Computed values

bond-breaking step MoO2F2* → MoOF2* + oxygen adatom on molybdenum (110) with a preadsorbed CO density of 10.7 nm⁻², surface cell area 1.12 nm² / r²SCAN+rVV10//rev-vdW-DF2 (remark: the same calculation in rev-vdW-DF2 missed its lab check on clean surfaces' barriers; the layer rearranges into a higher form than its reference, and a lower one may exist; the clean surface was searched harder than the layer) / energy of the transition state less that on the clean surface, both relative to the gas: 2.46 eV